DFT results

We ran DFT (r2SCAN) on the Sn–vacancy pair moving on the Zr sublattice in rocksalt zirconium mononitride (No. 225) (path: the lowest for long-range travel) (remark: a rival form or path lies close; not checked against measurements) and found that its minimum eigenvalue of ΔPij = Pij(saddle) − ⟨Pij(ground state)⟩, averaged over orientations, P being the elastic dipole tensor (positive for expansion) is 10.1 eV, its second-largest eigenvalue of the migration dipole tensor P_sad − ⟨Pgs⟩, ground state averaged over its orientations, positive sign for dilation is 15.5 eV and its largest eigenvalue of ΔPij = Pij(saddle) − ⟨Pij(ground state)⟩ averaged over orientations (positive for lattice expansion) is 30.1 eV.